Task: estimate the HSE06 ΔSCF on r2SCAN+rVV10 geometries result for a surface O atom (bonded to Si, and to Al of the adsorbate; 0.3 Å below the adsorbate-free surface's top heavy atom) beside the adsorbed product of the step O-SiMe3* + Al2Me6 → O-Al2Me5* + SiMe4 (earlier: SiMe3(NMe2) binds at O-H and loses NMe2 as HNMe2) on α-cristobalite SiO2(101) with 4.9 single silanols per nm² (coverage 0.61 per nm²) (remark: its lab check passed, but had no case like this; the product may have lower forms).
Answer: EB(O 1s) (adsorbate-free surface E_vac = 0, calibrated to one experimental line) 536.61 eV and O 1s core-level shift with respect to the substrate line -1.35 eV

Q: What does r2SCAN ΔSCF on r2SCAN+rVV10 geometries give for a surface O atom (bonded to 2 Hf, and to C of the adsorbate; accepting an H bond from O; 1.8 Å below the adsorbate-free surface's top heavy atom) beside intact adsorbed hexafluoroacetylacetone (enol) on HfO₂ (amorphous, 6.7 surface OH per nm²) (0.84 nm⁻² coverage) (remark: its lab check passed, but had no case like this; one small patch, and a learned potential made the glass; at best metastable, as a reacted form is lower; a bond of the surface opens)?
A: The EB(O 1s) (adsorbate-free surface E_vac = 0, calibrated to one experimental line) is 536.41 eV, the O 1s core-level shift with respect to the substrate line is 2.06 eV, the O 1s initial-state shift vs. the substrate line is 1.44 eV and the core-hole screening contribution to the O 1s BE shift relative to the substrate signal is 0.62 eV.

Q: What does r2SCAN ΔSCF on r2SCAN+rVV10 geometries give for a surface O atom (bonded to H and 2 Al, and to Hf of the adsorbate; donating 2 H bonds to O; 0.1 Å above the adsorbate-free surface's top heavy atom; one of 2 alike) beside the adsorbed product of the step O-H* + Hf(NEt2)4 → O-Hf(NEt2)3* + HNEt2 on hydroxylated α-Al₂O₃ (0001) facet with bridge-bonded OH at a surface concentration of 15.3/nm² (0.73 nm⁻² coverage) (remark: its lab check passed, but had no case like this; the product may have lower forms)?
A: The EB(O 1s) (adsorbate-free surface E_vac = 0, calibrated to one experimental line) is 535.70 eV, the O 1s core-level shift with respect to the substrate line is 1.46 eV, the O 1s initial-state shift vs. the substrate line is 1.10 eV and the core-hole screening contribution to the O 1s BE shift relative to the substrate signal is 0.36 eV.